Calculated properties

Ba4MgAl intermetallic (P4/mmm); SevenNet-0 (machine-learned potential) (remark: without LO-TO splitting); top optical phonon: 152 cm-1
CrB2 (R-3m); DFT-r2SCAN (remark: without LO-TO splitting); top optical phonon: 1050 cm-1
MoVS3Se (P3m1); r2SCAN+D3(BJ) (remark: without LO-TO splitting); top optical phonon: 441 cm-1
MgY2ScN (magnesium yttrium scandium nitride) (P4/mmm); BLYP (remark: without LO-TO splitting); top optical phonon: 387 cm-1